Calculated properties

La$_2$Os$_2$Ge$_2$C [C2/m] by r2SCAN => interband imaginary permittivity ε″ at 0.5 eV 33, interband imaginary permittivity ε″ at 0.75 eV 29, interband imaginary permittivity ε″ at 1 eV 20, interband imaginary permittivity ε″ at 1.25 eV 16, interband imaginary permittivity ε″ at 1.5 eV 15, interband imaginary permittivity ε″ at 2 eV 15